Computed values

HSE06 run on ordered Sn0.5Ge0.5O2 (C2/m, No. 12), (001) surface, 14.8 Å film finished: computed Eg (direct) = 4.210 eV
r2SCAN run on copper platinum antimonide CuPtSb (Cmce, No. 64), (001) surface, 12.9 Å film finished: work function = 4.74 eV
HISS+SOC run on Ag2CdSiSeTe3 (Cm, No. 8), (010) surface, 13.1 Å film finished: computed Eg (direct) = 1.685 eV
LDA run on Mg-Sc-Cu-Ga compound MgScCu2Ga2 (P-3m1, No. 164), neutral Ga_Sc, 36-atom cell, from the pure elements (remark: doubtful: it includes the strain energy of another functional's geometry) finished: formation energy = 2.27 eV